DFT results

- GaN(000-1) surface with hydrogen adatoms, reaction SiH2(g) + H* → SiH3* (insertion in a surface bond) at a surface N atom, fractional H surface coverage 0.75, slab supercell with 1.05 nm² surface area per side: transition-state theory on rev-vdW-DF2//r²SCAN+rVV10 (remark: not checked against measurements; a structure isn't fully relaxed) log10 of the reaction rate per free site in s⁻¹ from the gas at 1 Torr and 900 °C 2.1, log10 of the reaction rate per free site in s⁻¹ from the gas at 1 Torr and 1100 °C 2.3
- SiH3OCH3 adsorbed on Si-terminated ZrSi2(021) (c < a < b): rev-vdW-DF2 adsorption zero-point energy difference, adsorbed minus free state 0.01 eV, net QTAIM charge on the adsorbate -0.75 e, Δφ on adsorption at 0.92 nm² per adsorbate -0.72 eV, top harmonic vibrational frequency of the adsorbed species 3042 cm-1
- β-Si3N4(0001) with 6.0 NH2/nm² and 6.0 NH/nm², band of the Mo-N stretch of N bonded to two C and Mo (mixed with the skeletal bend at C bonded to three C and N; the lower in wavenumber of 2 such; one mode per cell) at the reacting site after the step N-H* + Mo(NtBu)2(NMe2)2 → N-Mo(NtBu)2(NMe2)* + HNMe2, A_cell = 1.5 nm²: rev-vdW-DF2 (remark: not checked against measurements; the product may have lower forms; less sure, as it couples to atoms that were held) infrared intensity per cell for polarization perpendicular to the surface 2.2 km/mol
- bixbyite In2O3 in Ia-3, Ge on In's site next to Zn on In's site, charge +1, spin 1/2, on the In site with 6 O at a mean 2.18 Å and the In site with 6 O at a mean 2.19 Å, about C1 symmetry: HSE06 (remark: a lower, rearranged state exists) total spin population on the Ge atoms 0.00 electrons, total spin population on the In atoms -0.02 electrons, total spin population on the O atoms 1.02 electrons, total spin population on the Zn atoms 0.01 electrons
- Zn2SnO4 (P4122) with W at 1.5×10²¹ cm⁻³ on 12.5% of Sn sites, neutral dopants in a periodic supercell, undoped r2SCAN lattice parameters, without SOC: r2SCAN (remark: not checked against measurements; one dopant per cell can't show mixed charge states; dopant states pin the Fermi level, so the carrier count is an estimate) ratio of free-electron concentration to dopant concentration 0.20
- diamond-cubic Ge in Fd-3m, vacancy of Ge next to interstitial Li, net spin 1 μB at charge -2 and 0 μB at charge -3: r2SCAN (remark: less sure for a partly filled level; depends on the cell's size) generalized coordinate change ΔQ, charge states -2/-3 1.13 amu^½ Å, maximum displacement of any atom between the q = -2 and q = -3 geometries 0.06 Å
- the reaction CH2CHCH2* → CH2CHCH* + H* on Ni-terminated δ-Ni2Si(100) (axes b < a < c) precovered with 5.7 SiCl per nm², 1.05 nm² cell: RPBE//rev-vdW-DF2 (remark: not checked against measurements; the layer rearranges into a higher form than its reference, and a lower one may exist) reaction energy with each species adsorbed separately 0.63 eV
- β-ZrF4(100) carrying one extra ZrF4 formula unit, ligand transfer F* + AlCl(CH3)2 → Cl* + AlF(CH3)2, which hands Cl to the added Zr atom (originally bonded to 6 F; already with 1 Cl in place of as many F), A = 1.54 nm² per surface cell: r²SCAN+rVV10 (remark: not checked against measurements) E_ads before reaction (negative = bound) -1.62 eV, reaction energy ΔE = E(separated products) − E(separated reactants) 0.28 eV, reaction energy from the separated reactants to the adsorbed products, before desorption -1.41 eV, product desorption energy 1.69 eV, net reaction energy including product desorption, relative to the separated reactants, for the lowest-energy surface form found 0.07 eV
- MgO in Fm-3m, B on Mg's site next to a vacancy of Mg, charge 0, spin 1/2, about Cs symmetry, nucleus: O with 5 Mg at 2.02 to 2.07 Å, 3.06 Å from the atom with the most spin, mean of 2 alike: HSE06 (remark: HSE06, which gave the structure, may spread the hole too far) oxygen-17 hyperfine interaction tensor eigenvalue closest to zero 2.49 MHz, principal component of A(¹⁷O) with the second-largest magnitude 2.52 MHz, ¹⁷O A-tensor eigenvalue of largest magnitude -17.8 MHz, core-polarisation term of the isotropic ¹⁷O HFCC 5.56 MHz
- aqueous conversion of [Ga(C8H4O4)(H2O)4]⁺ (octahedral, singlet, ligand bound by 2 carboxyl O) to [Ga(C8H5O4)(OH)(H2O)4]⁺ (octahedral, singlet, ligand bound by 1 carboxyl O, protonated at carboxyl O), balanced by liquid water; ligand, in any protonation state: phthalate: LC-ωPBE-D3(BJ)/SMD//B3LYP-D4 with no outer waters (remark: not checked against measurements) standard Gibbs energy change (ΔG°, 25 °C) 14.0 kJ mol⁻¹
- wurtzite ZnO with Mn on 33.3% of the cation sites, stress-free, one quasi-random Zn32Mn16O48 cell, uniform polarization reversal through the layered hexagonal structure: r2SCAN (remark: not checked against measurements; an electronic state is unsure; a structure has almost no gap, so the k-mesh may be too coarse) polarization switching barrier 82.8 meV per formula unit, ΔE between final and initial polarization states, E_final − E_initial, with dopants kept on their original sites 0.1 meV per formula unit
- interphase-boundary diffusion of O along coincidence-matched Ir(111)/Al-terminated α-Al2O3(0001), lattices matched 3:1 by surface cells, in-plane rotation 30°, Al2O3 lattice strained to fit by -1.1% and -1.1%: RPBE (remark: the same calculation in r2SCAN missed its lab check; an idealized interface; the cell's two interfaces act on each other across the thin layer) activation energy for migration of interstitial O along [-101] 0.92 eV, activation energy for migration of interstitial O along [1-21] 0.92 eV
- interface-adjacent O vacancy for o-HfO2(100) on a-Al2O3, distance from interface 2 into o-HfO2: 0.1 Å, site bonded to 1 aluminum and 2 hafnium atoms: HSE06 (remark: one site in one model; a metastable level; this method missed its lab check) vertical level for charge -1 → 0 above the VBM of orthorhombic HfO2 4.44 eV, structural relaxation energy after vertical charging, q = -1 to q = 0 1.10 eV, offset ΔQ of the potential energy minima in the configuration coordinate diagram, 0/-1 4.5 amu^½ Å
- an α-In2Se3-type monolayer of In2Te3, uniform polarization reversal at fixed lattice: r2SCAN (remark: not checked against measurements) energy barrier for polarization switching 83.26 meV per 5-atom cell
- cubic La2O3 in Ia-3, No. 206, substitutional B impurity at the O site (BO), dopant-favourable growth limit, (Δμ_B, Δμ_O) = (-0.77, -6.12) eV with respect to the elements: r²SCAN with HSE06 band edges (remark: an unsure finite-size correction; not checked against measurements) formation energy E_f of the defect with charge +5 for a Fermi level at the top of the valence band -13.95 eV
- interstitial O near the interface of SiO2 on the polar faces of 4H-SiC, 0.3 Å into the 4H-SiC from interface 1, the Si face, (0001), of 4H-SiC against SiO2, bonded to 1 C + 1 Si at charge 0, bonded to 4 Si at charge -2: HISS (remark: one site in one model; its depth differs with its charge; the same calculation in HSE06 missed its lab check) effective U for charge state -1 -5.51 eV
- clean Cu(110), ordered monolayer of the amine C8H19N (R-NH2 → RNH2*, R = octyl), 3.72 molecules per square nanometre, with 1 in the computational cell: BEEF-vdW on rev-vdW-DF2 geometries (remark: this kind of calculation missed its lab check; such changes were mostly too negative; a thicker slab binds a little more weakly) WF shift vs. uncoated substrate -2.02 eV
- gas-phase reaction Mo(MeCp)(CO)(NO) + C6H5OH → MoH(OC6H5)(MeCp)(CO)(NO), second reactant: a molecular model of a phenolic hydroxyl; surface modeled: an oxidised carbon mask, or a resist: ωB97M-V//ωB97X-D3(BJ) (remark: not checked against measurements) H(TS) − H(separated reactants) at 298 K on the singlet (S = 0) surface -11.7 kJ mol⁻¹
- amorphous ternary oxide containing gallium and zinc in a mole ratio of 5 to 1, H atom (no metal; nearest O at 2.08 and 2.44 Å) with the most spin in its sphere at interstitial H (charge 0; as unbonded H; nearest metals Zn at 2.4 Å, Ga at 2.6 Å, Ga at 2.7 Å, Ga at 2.7 Å and Ga at 2.8 Å): r2SCAN (remark: a learned potential made the glass; this form is never the stable one in HSE06) site-projected s spin magnetisation (PAW sphere) 0.327 electrons
- α-cristobalite SiO2(101) with 4.9 single silanols per nm², surface O atom (bonded to Si; 2.8 Å below the adsorbate-free surface's top heavy atom) beside adsorbed atomic F, coverage 0.61 per nm²: r²SCAN+rVV10 (remark: at best metastable, as a reacted form is lower; a bond of the surface opens) bonded O–Si distance 1.64 Å
- anatase TiO2 co-doped with 1 Bi on Ti and 1 F on O sites per 16 formula units, lowest-energy configuration found, zero stress, space group Pm, axes of the ideal anatase cell with a ≤ b: PBEsol (remark: not checked against measurements; functionals give different space groups; the cell is polar, so this may be a frozen ferroelectric's response; includes local shifts around the defects) polarization estimated from nominal ionic charges 2.0 μC/cm²
- bcc Nb, He interstitial (He_i), in the energetically most favorable arrangement on its migration route: r2SCAN (remark: the same calculation in PBEsol missed its lab check) lowest eigenvalue of the elastic dipole tensor (positive for lattice expansion) 6.8 eV, P_2, elastic dipole tensor eigenvalue with P_1 ≤ P_2 ≤ P_3 (positive for expansion) 6.8 eV, highest principal component of the elastic dipole tensor, P_max (positive for expansion of the host) 8.6 eV
- missing silicon atom with 4 added H near the interface of amorphous SiO2 on amorphous InGaZnO4, at a depth of 1.8 Å in amorphous SiO2 from interface 1: r2SCAN (remark: one site in one model; one charge is only metastable; includes a wider rearrangement of the stack; the same calculation in HSE06 missed its lab check) defect level (+2/+1) above E_V of a-InGaZnO4 -0.43 eV
- reaction Mo(CH2CHCH2)Cp(CO)2* → Mo(cyclo[CCHCHCHCH])(CH2CHCH2)(CO)2* + H* on Mo(321) precovered with 10.8 O per nm², lateral cell area: 1.67 nm²: rev-vdW-DF2 (remark: this method missed its lab check on clean surfaces' barriers; the barrier may be far too high, as the path may not begin at the reactant's lowest pose; any barrier to entering the layer is left out) transition-state level on the energy profile, with the gas-phase reactant as zero 0.05 eV